Formula	System	Theory	Remark	Local s spin magnetization inside the PAW sphere [electrons]	l = 1 projected spin population in the atom's PAW augmentation sphere [electrons]	d-projected spin population within the atomic PAW sphere [electrons]
underdense amorphous InGaZnO$_4$ of density 5.53 g/cm³	In atom (neighbours O at 2.08, 2.10 and 2.24 Å; H at 1.68 Å; nearest metal In at 3.37 Å; 1.68 Å from the defect) at an O vacancy with one H 2.4 Å away (charge 0; as H on metal; the missing O was bonded to 2 In and 1 Zn; the metals nearest to the vacant site are In at 1.9 Å, In at 2.3 Å, Zn at 2.4 Å, In at 3.2 Å and Zn at 3.3 Å)	HSE06 on r2SCAN geometries	a learned potential made the glass; this form is never the stable one in HSE06	-0.005	0.003	0.005